Computed values

Q: What does hybrid DFT (HSE06) give for AgMn(PO4)2 [P-1, no. 2]?
A: The computed minimum direct band gap is 0.93 eV.

Q: What does r2SCAN+rVV10 give for GaBi [P4/nmm, no. 129]?
A: The ħω_p (intraband, unscreened) is 7.52 eV, the lowest principal unscreened plasma frequency is 3.35 eV, the lowest plasmon energy ħω_pl is 14.25 eV, the localized surface plasmon resonance quality factor −ε_1/ε_2 at 633 nm is 0.34, the absorptance averaged over the solar spectrum in the opaque limit is 27 % and the visible light transmission (VLT) through a 10 nm film is 14 %.

Task: estimate the r2SCAN+rVV10 result for Ba3Sn2O7 [Cmmm].
Answer: avg. Bader vol. (Ba) 22.9 Å^3, avg. Bader vol. (Sn) 9.4 Å^3 and avg. Bader vol. (O) 13.8 Å^3

Q: What does hybrid DFT (HSE06) give for LiSrTiF6 [Cc, no. 9]?
A: The computed band-gap energy is 3.40 eV.

Q: What does DFT (r2SCAN) give for Li2GeMoN4 [I-4, no. 82]?
A: The r2SCAN band gap without spin-orbit coupling is 1.97 eV.

Q: What does DFT (r2SCAN) give for Nb2Ru5CuB2 [P4/mbm, no. 127]?
A: The computed band-gap energy is 0.00 eV.

Task: estimate the r2SCAN+rVV10 result for hexagonal P4O10 [R3c].
Answer: m_e* 0.68 m0

Q: What does DFT (r2SCAN) give for Ca4AgSn3 [P4/mmm]?
A: The heat of formation is -0.61 eV per atom.

Task: estimate the DFT (r2SCAN) result for Mg2CoIn [Cmcm, no. 63].
Answer: electric field gradient V_zz at Mg -0.59 ×10²¹ V/m², asymmetry parameter η of the Mg EFG tensor 0.58, Mg quadrupolar coupling constant C_Q (absolute value) 2.85 MHz, maximum magnesium nuclear quadrupole resonance (NQR) frequency 0.808 MHz, electric field gradient V_zz at Co -2.81 ×10²¹ V/m² and asymmetry parameter η of the Co EFG tensor 0.47

Q: What does r2SCAN shifted to the HSE06 gap give for CuInSeS [I2_12_12_1, no. 24]?
A: The refractive index n_a at 589 nm is 3.01, the index of refraction for b-polarized light (589 nm) is 3.04 and the refractive index n_c at 589 nm is 2.95.

Q: What does DFT (r2SCAN) give for LaScGe3 [P6_3/mmc, no. 194]?
A: The D(E_F) is 0.51 per eV per atom.

Q: What does r2SCAN+U give for Mg2FeO4 [Fd-3m]?
A: The wavelength of the dip in reflectivity is 570 nm and the reflectance R(λ_dip) is 0.0 %.

Q: What does DFT (r2SCAN) give for CaNi2Ga5 [Immm, no. 71]?
A: The ħω_p (intraband, unscreened) is 4.97 eV, the lowest principal unscreened plasma frequency is 4.53 eV, the lowest plasmon energy ħω_pl is 14.05 eV, the localized surface plasmon resonance quality factor −ε_1/ε_2 at 633 nm is 0.34, the absorptance averaged over the solar spectrum in the opaque limit is 37 % and the visible light transmission (VLT) through a 10 nm film is 24 %.

Task: estimate the r2SCAN+rVV10 result for C4H9NO4S [Pc, no. 7].
Answer: electron density-of-states effective mass 3.0 m0, conduction band effective density of states N_c at 300 K 1.3e+20 per cm³, energy offset of the second conduction band from the first 0.15 eV, effective mass of a hole (m*_h) 2.5 m0, m_dh* 2.5 m0 and valence-band effective DOS at 300 K 1e+20 per cm³

Q: What does r2SCAN+U give for LaMo3(BO3)4 [R32, no. 155]?
A: The average QTAIM charge of La is 2.27 e, the average QTAIM charge of Mo is 2.06 e, the average QTAIM charge of B is 2.42 e and the average QTAIM charge of O is -1.51 e.

Q: What does DFT (r2SCAN) give for Pd4BiSe [Imma, no. 74]?
A: The real dielectric function ε_1(633 nm) is -3.6 and the imaginary part of the dielectric constant at a wavelength of 633 nm is 19.